Computed values

| compound | case | theory | result |
|---|---|---|---|
| the first intermediate in the aqueous cleavage of the Si-N bond of Si(NH2)2F-NHSiH3 (a cluster model of silicon nitride) by acid hydrolysis with H3O⁺ | 6 further explicit waters, etchant at 1 mol/L, associative path; at this point: adduct | B3LYP-D4/C-PCM | distance between the central Si and the leaving N 1.721 Å; Si–O bond distance (new bond) 1.736 Å; angle of the new bond relative to the bond to the leaving group 117 deg |
| second intermediate in the aqueous cleavage of the Si-N bond of Si(NHSiH3)2(OH)-NHSiH3 (a cluster model of silicon nitride) by water (helped by F⁻) | 3 further explicit waters, etchant at 1 mol/L, associative path; at this point: adduct | B3LYP-D4/C-PCM | distance between the central Si and the leaving N 2.083 Å |